Calculated properties

formula, space group, theory, atomic volume [Å³/atom]
CdSb4Te7, No. 164, r2SCAN+rVV10, 32